DFT results

CuZnO2 (P3m1) | PET-OMat-S (machine-learned potential) | cell volume per atom 12.1 Å³/atom
HfTiRh6 (P4/mmm), +2.4% biaxial strain in the (001) plane, other dimensions held | r2SCAN+SOC | DOS within ~0.2 eV of E_F 0.919 states/eV per atom
La12Sn3Al (P4/mmm) | PBEsol | lowest optical-branch frequency at the BZ center (negative for an imaginary mode) 34.31 1/cm
Al4PBiSb2 (I-42m) | r²SCAN | formation energy from the elements -0.25 eV/atom
MgYRh2Sn2 (P-3m1) | WC | theoretical E_gap 0.00 eV
Cd6Zn2Se5Te3 (P3m1), +1.5% shear strain between [0001] and [1-100] | PBEsol | ΔE vs. the undeformed cell 0.243 meV/atom | shear stress τ 0.193 GPa
NbAuGa (P-6m2) | PBEsol+DMFT | theoretical E_gap 0.00 eV
ordered CoGa₀.₈Al₀.₂ (P4/mmm), +1.5% uniaxial strain along [110] | PBEsol | ΔE vs. the undeformed cell 2.136 meV/atom | uniaxial stress (+ tensile, − compressive) 3.702 GPa
C₂H₄S₂ (Pna2₁) | r2SCAN+D4 | cell volume per atom 13.9 Å³/atom
RhIr₂Cr (P4/mmm) | r²SCAN | net magnetic moment μ 0.37 μB per atom
GdCoIn5 (P4/mmm) | PBEsol+DMFT | largest long-lived d-shell local moment in the paramagnetic state 0.118 Bohr magnetons | max. d-shell μ_inst 1.374 Bohr magnetons | quasi-particle mass in units of the bare band mass 1.168
CoFe₃Ta₂ (P6₃/mmc) | PBEsol | formation energy from the elements -0.26 eV/atom
InVHf₂ (P4/mmm) | HSE06 | theoretical E_gap 0.00 eV
GaCrInF₆ (C2) | HISS | lowest optical-branch frequency at the BZ center (negative for an imaginary mode) 50.74 1/cm
Sc6Ru3Zn3BC2 (C2/m) | PET-OMat-S (machine-learned potential) (remark: without LO-TO splitting) | highest-frequency Γ mode without LO–TO splitting 825 1/cm
TaTiO₄ (I-4m2) | r²SCAN | formation energy from the elements -3.13 eV/atom
Cu₂MnTeO₆ (R3), -0.75% biaxial strain in the (0001) plane | MS-PBEl | net magnetic moment μ 0.28 μB per atom
Al₅SiS₄ (I4/m) | rMS-RPBEl | DOS within ~0.2 eV of E_F 0.254 states/eV per atom
Al₅Co₂Ta (I4/mmm) | PBEsol | incompressibility 157 GPa
MnCuRbTe₂ (I-4m2) | r²SCAN | maximum spin magnetic moment on a single atom 4.314 Bohr magnetons
MoCdF₆ (R-3), on the lattice of MgMoF6 | r²SCAN | net magnetic moment μ 0.25 μB per atom
Cr₂MoC (Cmcm) | LDA (remark: doubtful: it includes the strain energy of another functional's geometry) | formation energy from the elements -0.10 eV/atom
ZrTiO4 (P-421m), +2% uniaxial strain along [001] | PBEsol | mean ε_trans -0.676 %
HfTiSnS6 (R-3), R-3 order with 100% unlike pairs | TM (remark: doubtful: it includes the strain energy of another functional's geometry) | relative energy vs. R3 ordering 0.098 meV/atom